Computed values

| crystal | system | functional | remark | result |
|---|---|---|---|---|
| clean Si(100) surface in the p(2×2) buckled-dimer reconstruction | etch step CHF3(g) → CHF2 (on 1 Si) + F (on 1 Si) (CHF3 breaking its C-F bond), lateral cell area of 1.18 nm² | RPBE//r²SCAN+rVV10 | not checked against measurements | adsorption energy E_ads prior to reaction, with negative values for exothermic adsorption 0.09 eV; energy of reaction, separated reactants to product -2.08 eV |
| α-cristobalite SiO2(101) with 4.9 single silanols per nm² | reaction Mg-O-H* + HfCl4 → Mg-O-HfCl3* + HCl (next cycle's ligand exchange; following O-H* + MgCp2 → O-Mg(C5H5)* + CpH and then O-Mg(C5H5)* + H2O → O-Mg(OH)* + CpH; the grafted Mg is bonded to two O and one OH of the surface), 1.63 nm² cell | RPBE//r²SCAN+rVV10 | not checked against measurements; other bonds change too; the reference surface relaxed to a lower form | E_ads of the unreacted molecule (negative = bound) -0.57 eV; overall reaction energy, from separated reactants to separated products 0.12 eV; energy of reaction from isolated reactants to adsorbed products, before any product desorbs -0.09 eV; E_des of the gaseous product 0.21 eV |